Q: What does rVV10 give for Zr2SnS5Se in P3m1 (at 2 GPa)?
A: The softest optical mode frequency at q = 0 (negative if unstable) is 30.54 cm-1.

Q: What does DFT-PBEsol give for K3InBr4 in I4/mmm (+3.6% biaxial strain in the (001) plane, other dimensions held)?
A: The softest optical mode frequency at q = 0 (negative if unstable) is -29.21 cm-1, the average ε_∞ is 3.309 and the direction-averaged n(0) is 1.819.

Task: estimate the MACE-MPA-0 (machine-learned potential) result for trigonal CaLaZn3In in P3m1.
Answer: softest optical mode frequency at q = 0 (negative if unstable) 47.80 cm-1

Q: What does DFT-r2SCAN give for monoclinic ZrHf2O6 in Cm?
A: The softest optical mode frequency at q = 0 (negative if unstable) is -109.8 cm-1, the average ε_∞ is 4.356 and the direction-averaged n(0) is 2.087.

Q: What does DFT-PBEsol give for trigonal Ga5AlN2Sb4 in P3m1?
A: The softest optical mode frequency at q = 0 (negative if unstable) is -31.63 cm-1.

Task: estimate the HSE12 result for Pd3Zn in Pm-3m (+1.5% biaxial strain in the (001) plane, other dimensions held).
Answer: softest optical mode frequency at q = 0 (negative if unstable) 118.6 cm-1

Task: estimate the DFT-PBEsol result for tetragonal Ba3Sc2Cu2O5S2 in I4/mmm (-0.75% uniaxial strain along [001]).
Answer: softest optical mode frequency at q = 0 (negative if unstable) 40.80 cm-1, average ε_∞ 6.070, direction-averaged n(0) 2.464 and birefringence (n_e − n_o) -0.144

Q: What does DFT-PBEsol give for monoclinic InGa2AsSb2 in Cm?
A: The softest optical mode frequency at q = 0 (negative if unstable) is 43.91 cm-1, the lattice thermal conductivity (κ_xx + κ_yy + κ_zz)/3 at 300 K is 10.89 W/m·K and the average lattice thermal conductivity of the isotopically pure crystal at 300 K is 10.97 W/m·K.

Task: estimate the DFT (LDA) result for tetragonal Li2CdI4 in P-42m (-1.2% biaxial strain in the (001) plane).
Answer: softest optical mode frequency at q = 0 (negative if unstable) 37.54 cm-1, average ε_∞ 4.223, direction-averaged n(0) 2.055 and birefringence (n_e − n_o) -0.018

Task: estimate the DFT-PBEsol result for LaPd in Cmcm.
Answer: softest optical mode frequency at q = 0 (negative if unstable) 67.94 cm-1

Q: What does HSE12s give for rhombohedral Ti2SiC in R3m?
A: The softest optical mode frequency at q = 0 (negative if unstable) is 196.4 cm-1.

Task: estimate the DFT-r2SCAN result for AgAlSnS4 in I-4.
Answer: softest optical mode frequency at q = 0 (negative if unstable) 57.57 cm-1, average ε_∞ 5.627, direction-averaged n(0) 2.372 and birefringence (n_e − n_o) -0.039

Task: estimate the DFT (LDA) result for cubic Ti3SnC in Pm-3m.
Answer: softest optical mode frequency at q = 0 (negative if unstable) 171.9 cm-1

Q: What does DFT-PBEsol give for orthorhombic Hg5S2Se3 in Imm2?
A: The softest optical mode frequency at q = 0 (negative if unstable) is 19.08 cm-1, the lattice thermal conductivity (κ_xx + κ_yy + κ_zz)/3 at 300 K is 0.883 W/m·K and the average lattice thermal conductivity of the isotopically pure crystal at 300 K is 0.885 W/m·K.

Q: What does DFT-HSE06 give for trigonal SrZnCu2As2 in P-3m1?
A: The softest optical mode frequency at q = 0 (negative if unstable) is 43.99 cm-1.

Task: estimate the DFT-PBEsol result for TaTiMo2Si4 in Pm.
Answer: softest optical mode frequency at q = 0 (negative if unstable) 114.3 cm-1, electron-phonon coupling strength λ 0.453 and 300 K electron mean free path 3.397 nm

Task: estimate the MACE-MPA-0 (machine-learned potential) result for hexagonal Zr3Ti3Ge2P in P-62m.
Answer: softest optical mode frequency at q = 0 (negative if unstable) 121.1 cm-1

Task: estimate the DFT-r2SCAN result for orthorhombic OsTeSe in Pmn21.
Answer: softest optical mode frequency at q = 0 (negative if unstable) 100.4 cm-1, lattice thermal conductivity (κ_xx + κ_yy + κ_zz)/3 at 300 K 21.73 W/m·K and average lattice thermal conductivity of the isotopically pure crystal at 300 K 23.29 W/m·K

Task: estimate the DFT-PBEsol result for Mg4ZnSe5 in R3m.
Answer: softest optical mode frequency at q = 0 (negative if unstable) 32.71 cm-1, average ε_∞ 5.233, lattice thermal conductivity (κ_xx + κ_yy + κ_zz)/3 at 300 K 10.56 W/m·K, basal-plane (⊥ c) lattice thermal conductivity at T = 300 K 11.64 W/m·K, average lattice thermal conductivity of the isotopically pure crystal at 300 K 11.14 W/m·K and direction-averaged n(0) 2.288

Task: estimate the DFT-r2SCAN result for trigonal Cd3Se2Te in P3m1.
Answer: softest optical mode frequency at q = 0 (negative if unstable) 19.31 cm-1

Task: estimate the DFT-r2SCAN result for orthorhombic CdLiVO4 in Cmcm (at 5 GPa).
Answer: softest optical mode frequency at q = 0 (negative if unstable) 93.97 cm-1, average ε_∞ 3.893 and direction-averaged n(0) 1.973

Q: What does DFT-PBEsol give for monoclinic Ga4NP2As in Cm?
A: The softest optical mode frequency at q = 0 (negative if unstable) is 70.03 cm-1.

Task: estimate the DFT-PBEsol result for orthorhombic Ti3TaNb2W3Al3 in Imm2 (+2% biaxial strain in the (001) plane, other dimensions held).
Answer: softest optical mode frequency at q = 0 (negative if unstable) 72.21 cm-1

Q: What does DFT-HSE06 give for trigonal YCuS2 in P3m1 (on the lattice of YCuSe2)?
A: The softest optical mode frequency at q = 0 (negative if unstable) is -46.24 cm-1.